Relaxed structures from a DFT study of EtOH adsorbed on β-Si3N4(10-10) with 4.5 NH2 and 4.5 NH per nm²

They can include metastable forms and reference structures, such as a clean host or a free molecule. Learned potentials proposed many of the starting structures, and made any amorphous part.

A slab (C2H36N54OSi36), relaxed in r2SCAN+rVV10 with the first 48 atoms held:
129
Lattice="11.5584 0 0 -1.5723 11.451 0 0 0 30" pbc="T T F"
H 10.957 0.417 5
H 8.768 2.325 5
H 6.58 4.234 5
H 4.391 6.143 5
H 2.203 8.051 5
H 0.014 9.96 5
H 4.838 0.961 6.159
H 2.649 2.869 6.159
H 0.461 4.778 6.159
H 9.831 6.686 6.159
H 7.642 8.595 6.159
H 5.454 10.504 6.159
Si 10.872 0.317 6.477
Si 8.683 2.225 6.477
Si 6.495 4.134 6.477
Si 4.306 6.042 6.477
Si 2.118 7.951 6.477
Si -0.071 9.859 6.477
N 5.232 0.477 6.955
N 9.247 0.663 6.975
N 3.044 2.386 6.955
N 7.058 2.571 6.975
N 0.855 4.294 6.955
N 4.87 4.48 6.975
N 10.225 6.203 6.955
N 2.681 6.388 6.975
N 8.037 8.111 6.955
N 0.493 8.297 6.975
N 5.848 10.02 6.955
N 9.863 10.205 6.975
N 0.355 1.511 7.179
N 9.725 3.42 7.179
N 7.536 5.328 7.179
N 5.348 7.237 7.179
N 3.159 9.145 7.179
N 0.971 11.054 7.179
Si 1.998 1.187 7.629
Si -0.191 3.095 7.629
Si 9.18 5.003 7.629
Si 6.991 6.912 7.629
Si 4.803 8.82 7.629
Si 2.614 10.729 7.629
Si 6.138 1.516 7.997
Si 3.95 3.425 7.997
Si 1.761 5.333 7.997
Si -0.427 7.242 7.997
Si 8.943 9.15 7.997
Si 6.754 11.059 7.997
N 7.254 0.605 8.943
N 5.06 2.504 8.949
N 2.873 4.414 8.948
N 0.685 6.325 8.946
N 10.054 8.233 8.946
N 7.867 10.142 8.943
N 2.113 1.261 9.354
N -0.068 3.173 9.357
N 9.306 5.084 9.358
N 7.122 6.995 9.357
N 4.935 8.909 9.358
N 2.745 10.822 9.357
Si 3.231 0.342 10.309
Si 1.044 2.245 10.307
Si 10.419 4.156 10.309
Si 8.231 6.065 10.308
Si 6.042 7.97 10.304
Si 3.846 9.884 10.302
Si 7.362 0.724 10.671
Si 5.174 2.626 10.677
Si 2.988 4.536 10.677
Si 0.801 6.447 10.675
Si 10.172 8.355 10.673
Si 7.99 10.267 10.667
N 8.995 0.383 11.144
N 9.615 9.93 11.148
N 6.808 2.292 11.155
N 4.619 4.199 11.16
N 2.432 6.109 11.157
N 0.241 8.018 11.153
N 4.15 1.403 11.288
N 1.94 3.324 11.302
N -0.247 5.236 11.307
N 9.122 7.146 11.31
N 2.947 8.837 11.341
N 6.94 9.053 11.314
N 4.794 10.916 11.336
N 0.149 1.206 11.369
N 9.523 3.112 11.365
N 7.332 5.021 11.358
N 5.144 6.93 11.353
N 0.766 10.75 11.36
Si 10.08 1.538 11.844
Si 7.896 3.451 11.844
Si 5.705 5.36 11.844
Si 3.517 7.273 11.844
Si 1.326 9.176 11.849
H 5.433 10.288 11.834
Si -0.857 11.084 11.852
H 0.118 4.791 12.14
H 9.507 6.688 12.127
H 7.366 8.566 12.095
H 2.235 2.928 12.184
H 4.243 1.153 12.268
H 3.826 11.108 12.891
N 10.024 1.275 13.552
N 7.855 3.219 13.557
N 5.664 5.122 13.556
N 3.494 7.047 13.556
N 1.308 8.93 13.554
N -0.895 10.831 13.557
O 3.403 11.264 13.769
H 9.114 1.51 13.94
H 6.957 3.491 13.948
H 4.756 5.37 13.941
H 2.6 7.351 13.939
H 0.387 9.088 13.947
H 4.219 7.574 14.03
H 1.964 9.56 14.015
H 9.775 11.095 13.972
H 10.728 1.784 14.074
H 8.583 3.717 14.057
H 6.368 5.65 14.059
H 5.804 10.006 14.122
H -0.14 11.269 14.069
H 6.652 0.96 14.192
C 6.04 0.173 14.648
C 5.331 10.43 15.013
H 5.576 0.595 15.543
H 4.728 9.653 15.489
H 6.127 10.722 15.702

A slab (C2H36N54OSi36), relaxed in r2SCAN+rVV10 with the first 48 atoms held:
129
Lattice="11.5584 0 0 -1.5723 11.451 0 0 0 30" pbc="T T F"
H 10.957 0.417 5
H 8.768 2.325 5
H 6.58 4.234 5
H 4.391 6.143 5
H 2.203 8.051 5
H 0.014 9.96 5
H 4.838 0.961 6.159
H 2.649 2.869 6.159
H 0.461 4.778 6.159
H 9.831 6.686 6.159
H 7.642 8.595 6.159
H 5.454 10.504 6.159
Si 10.872 0.317 6.477
Si 8.683 2.225 6.477
Si 6.495 4.134 6.477
Si 4.306 6.042 6.477
Si 2.118 7.951 6.477
Si -0.071 9.859 6.477
N 5.232 0.477 6.955
N 9.247 0.663 6.975
N 3.044 2.386 6.955
N 7.058 2.571 6.975
N 0.855 4.294 6.955
N 4.87 4.48 6.975
N 10.225 6.203 6.955
N 2.681 6.388 6.975
N 8.037 8.111 6.955
N 0.493 8.297 6.975
N 5.848 10.02 6.955
N 9.863 10.205 6.975
N 0.355 1.511 7.179
N 9.725 3.42 7.179
N 7.536 5.328 7.179
N 5.348 7.237 7.179
N 3.159 9.145 7.179
N 0.971 11.054 7.179
Si 1.998 1.187 7.629
Si -0.191 3.095 7.629
Si 9.18 5.003 7.629
Si 6.991 6.912 7.629
Si 4.803 8.82 7.629
Si 2.614 10.729 7.629
Si 6.138 1.516 7.997
Si 3.95 3.425 7.997
Si 1.761 5.333 7.997
Si -0.427 7.242 7.997
Si 8.943 9.15 7.997
Si 6.754 11.059 7.997
N 7.254 0.605 8.943
N 5.06 2.504 8.949
N 2.873 4.414 8.948
N 0.685 6.325 8.946
N 10.054 8.233 8.946
N 7.867 10.142 8.943
N 2.114 1.261 9.354
N -0.068 3.172 9.357
N 9.306 5.084 9.358
N 7.122 6.996 9.357
N 4.935 8.908 9.358
N 2.745 10.822 9.357
Si 3.231 0.342 10.309
Si 1.044 2.245 10.307
Si 10.419 4.156 10.309
Si 8.231 6.065 10.308
Si 6.042 7.97 10.304
Si 3.845 9.884 10.302
Si 7.362 0.724 10.672
Si 5.174 2.626 10.678
Si 2.988 4.536 10.677
Si 0.801 6.447 10.675
Si 10.172 8.355 10.673
Si 7.99 10.267 10.667
N 8.995 0.383 11.144
N 9.615 9.93 11.148
N 6.808 2.292 11.156
N 4.619 4.199 11.161
N 2.432 6.109 11.158
N 0.241 8.018 11.153
N 4.15 1.402 11.289
N 1.94 3.324 11.302
N -0.247 5.236 11.307
N 9.122 7.146 11.31
N 2.947 8.837 11.341
N 6.94 9.052 11.314
N 4.794 10.915 11.336
N 0.149 1.206 11.369
N 9.523 3.112 11.365
N 7.332 5.021 11.358
N 5.144 6.93 11.352
N 0.766 10.749 11.361
Si 10.079 1.538 11.844
Si 7.896 3.452 11.844
Si 5.705 5.36 11.844
Si 3.517 7.273 11.844
Si 1.326 9.176 11.849
H 5.433 10.287 11.834
Si -0.857 11.084 11.852
H 0.118 4.791 12.14
H 9.507 6.688 12.127
H 7.365 8.565 12.095
H 2.235 2.927 12.183
H 4.246 1.149 12.267
H 3.828 11.098 12.893
N 10.023 1.275 13.552
N 7.857 3.221 13.557
N 5.665 5.123 13.556
N 3.494 7.047 13.556
N 1.307 8.928 13.554
N -0.895 10.831 13.557
O 3.403 11.251 13.771
H 9.113 1.507 13.939
H 6.959 3.497 13.949
H 4.756 5.372 13.941
H 2.6 7.351 13.939
H 0.386 9.085 13.947
H 4.218 7.577 14.03
H 1.963 9.557 14.015
H 9.775 11.095 13.972
H 10.726 1.784 14.075
H 8.586 3.717 14.056
H 6.368 5.653 14.059
H 5.833 10.045 14.128
H -0.14 11.268 14.07
H 6.63 0.982 14.188
C 6.033 0.184 14.648
C 5.349 10.461 15.017
H 5.561 0.601 15.541
H 4.763 9.672 15.495
H 6.137 10.772 15.707

A slab (C2H36N54OSi36), relaxed in r2SCAN+rVV10 with the first 48 atoms held:
129
Lattice="11.5584 0 0 -1.5723 11.451 0 0 0 30" pbc="T T F"
H 10.957 0.417 5
H 8.768 2.325 5
H 6.58 4.234 5
H 4.391 6.143 5
H 2.203 8.051 5
H 0.014 9.96 5
H 4.838 0.961 6.159
H 2.649 2.869 6.159
H 0.461 4.778 6.159
H 9.831 6.686 6.159
H 7.642 8.595 6.159
H 5.454 10.504 6.159
Si 10.872 0.317 6.477
Si 8.683 2.225 6.477
Si 6.495 4.134 6.477
Si 4.306 6.042 6.477
Si 2.118 7.951 6.477
Si -0.071 9.859 6.477
N 5.232 0.477 6.955
N 9.247 0.663 6.975
N 3.044 2.386 6.955
N 7.058 2.571 6.975
N 0.855 4.294 6.955
N 4.87 4.48 6.975
N 10.225 6.203 6.955
N 2.681 6.388 6.975
N 8.037 8.111 6.955
N 0.493 8.297 6.975
N 5.848 10.02 6.955
N 9.863 10.205 6.975
N 0.355 1.511 7.179
N 9.725 3.42 7.179
N 7.536 5.328 7.179
N 5.348 7.237 7.179
N 3.159 9.145 7.179
N 0.971 11.054 7.179
Si 1.998 1.187 7.629
Si -0.191 3.095 7.629
Si 9.18 5.003 7.629
Si 6.991 6.912 7.629
Si 4.803 8.82 7.629
Si 2.614 10.729 7.629
Si 6.138 1.516 7.997
Si 3.95 3.425 7.997
Si 1.761 5.333 7.997
Si -0.427 7.242 7.997
Si 8.943 9.15 7.997
Si 6.754 11.059 7.997
N 7.25 0.594 8.942
N 5.064 2.512 8.944
N 2.878 4.42 8.947
N 0.686 6.326 8.944
N 10.056 8.234 8.943
N 7.866 10.141 8.942
N 2.124 1.27 9.363
N -0.063 3.177 9.362
N 9.308 5.086 9.36
N 7.12 6.998 9.358
N 4.93 8.912 9.356
N 2.726 10.803 9.355
Si 3.247 0.351 10.315
Si 1.058 2.26 10.316
Si 10.43 4.171 10.313
Si 8.243 6.085 10.309
Si 6.053 7.996 10.308
Si 3.86 9.896 10.309
Si 7.375 0.73 10.663
Si 5.189 2.638 10.668
Si 3.001 4.552 10.674
Si 0.812 6.462 10.669
Si 10.182 8.37 10.668
Si 7.995 10.276 10.666
N 9.015 0.406 11.13
N 6.831 2.314 11.127
N 2.447 6.13 11.142
N 0.259 8.039 11.138
N 9.633 9.951 11.131
N 4.637 4.216 11.16
N 4.149 1.431 11.308
N 1.962 3.338 11.311
N -0.222 5.244 11.308
N 9.152 7.151 11.303
N 6.966 9.061 11.287
N 4.758 10.981 11.275
N 0.169 1.229 11.396
N 9.539 3.133 11.388
N 7.348 5.043 11.374
N 5.157 6.957 11.369
N 2.97 8.865 11.384
N 0.784 10.771 11.393
Si 10.09 1.55 11.843
Si 7.904 3.467 11.835
Si 5.718 5.386 11.838
Si 3.527 7.287 11.848
Si 1.337 9.189 11.854
Si -0.851 11.095 11.856
H 4.53 1.006 12.148
H 2.344 2.876 12.127
H 0.16 4.786 12.125
H 9.517 6.705 12.135
H 7.204 8.708 12.203
H 4.729 10.859 12.279
N 10.003 1.267 13.548
N 7.779 3.215 13.559
N 5.691 5.175 13.563
N 3.468 7.015 13.557
N 1.279 8.915 13.561
N -0.933 10.802 13.559
H 9.076 1.335 13.947
H 6.65 1.639 13.853
H 6.977 3.747 13.912
H 4.766 5.373 13.936
H 2.549 7.247 13.925
H 0.366 9.149 13.939
H 9.701 11.016 13.921
H 3.346 0.504 13.962
O 5.912 1.025 14.049
H 4.615 2.649 14.048
H 6.337 5.803 14.032
H 10.65 1.792 14.122
H 8.602 3.493 14.079
H 4.148 7.56 14.076
H 1.975 9.438 14.08
H -0.258 11.319 14.109
C 4.897 1.797 14.682
C 3.702 0.903 14.915
H 2.889 1.461 15.386
H 3.966 0.065 15.564
H 5.262 2.206 15.634

A slab (C2H36N54OSi36), relaxed in r2SCAN+rVV10 with the first 48 atoms held:
129
Lattice="11.5584 0 0 -1.5723 11.451 0 0 0 30" pbc="T T F"
H 10.957 0.417 5
H 8.768 2.325 5
H 6.58 4.234 5
H 4.391 6.143 5
H 2.203 8.051 5
H 0.014 9.96 5
H 4.838 0.961 6.159
H 2.649 2.869 6.159
H 0.461 4.778 6.159
H 9.831 6.686 6.159
H 7.642 8.595 6.159
H 5.454 10.504 6.159
Si 10.872 0.317 6.477
Si 8.683 2.225 6.477
Si 6.495 4.134 6.477
Si 4.306 6.042 6.477
Si 2.118 7.951 6.477
Si -0.071 9.859 6.477
N 5.232 0.477 6.955
N 9.247 0.663 6.975
N 3.044 2.386 6.955
N 7.058 2.571 6.975
N 0.855 4.294 6.955
N 4.87 4.48 6.975
N 10.225 6.203 6.955
N 2.681 6.388 6.975
N 8.037 8.111 6.955
N 0.493 8.297 6.975
N 5.848 10.02 6.955
N 9.863 10.205 6.975
N 0.355 1.511 7.179
N 9.725 3.42 7.179
N 7.536 5.328 7.179
N 5.348 7.237 7.179
N 3.159 9.145 7.179
N 0.971 11.054 7.179
Si 1.998 1.187 7.629
Si -0.191 3.095 7.629
Si 9.18 5.003 7.629
Si 6.991 6.912 7.629
Si 4.803 8.82 7.629
Si 2.614 10.729 7.629
Si 6.138 1.516 7.997
Si 3.95 3.425 7.997
Si 1.761 5.333 7.997
Si -0.427 7.242 7.997
Si 8.943 9.15 7.997
Si 6.754 11.059 7.997
N 7.253 0.604 8.945
N 5.061 2.505 8.949
N 2.873 4.415 8.948
N 0.685 6.324 8.946
N 10.054 8.233 8.945
N 7.867 10.142 8.944
N 2.114 1.261 9.353
N -0.068 3.173 9.356
N 9.306 5.084 9.357
N 7.121 6.995 9.356
N 4.935 8.909 9.359
N 2.745 10.82 9.357
Si 3.229 0.339 10.307
Si 1.044 2.244 10.306
Si 10.418 4.156 10.308
Si 8.231 6.064 10.307
Si 6.041 7.969 10.303
Si 3.845 9.883 10.303
Si 7.361 0.722 10.675
Si 5.171 2.623 10.679
Si 2.986 4.534 10.678
Si 0.799 6.445 10.675
Si 10.17 8.354 10.673
Si 7.99 10.266 10.667
N 8.994 0.382 11.146
N 9.614 9.928 11.15
N 6.805 2.288 11.162
N 4.617 4.196 11.164
N 2.43 6.107 11.157
N 0.239 8.016 11.152
N 4.145 1.401 11.287
N 1.939 3.322 11.303
N -0.247 5.233 11.308
N 9.121 7.144 11.31
N 2.946 8.835 11.341
N 6.939 9.051 11.312
N 4.793 10.912 11.343
N 0.148 1.204 11.364
N 9.52 3.11 11.36
N 7.33 5.019 11.354
N 5.142 6.928 11.35
N 0.763 10.746 11.355
Si 10.08 1.538 11.842
Si 7.895 3.451 11.843
Si 5.704 5.359 11.842
Si 3.515 7.271 11.843
Si 1.323 9.174 11.848
H 5.436 10.284 11.837
Si -0.858 11.083 11.85
H 0.126 4.783 12.134
H 9.51 6.684 12.124
H 7.353 8.573 12.104
H 2.249 2.914 12.175
H 4.256 1.115 12.256
H 3.845 11.089 12.897
N 10.034 1.284 13.552
N 7.863 3.224 13.557
N 5.668 5.127 13.555
N 3.49 7.043 13.555
N 1.301 8.922 13.551
N -0.89 10.836 13.555
O 3.352 11.261 13.735
H 9.13 1.527 13.947
H 4.763 5.383 13.943
H 2.593 7.341 13.935
H 0.377 9.073 13.941
H 6.685 0.86 14.045
H 6.966 3.493 13.953
H 8.591 3.728 14.049
H 4.208 7.577 14.033
H 1.949 9.554 14.018
H 9.786 11.106 13.976
H 10.748 1.79 14.064
H 6.378 5.65 14.054
H -0.126 11.266 14.062
H 4.799 2.422 14.434
C 5.807 0.519 14.605
C 5.087 1.706 15.208
H 4.583 11.295 15.397
H 4.186 1.379 15.731
H 5.728 2.224 15.924
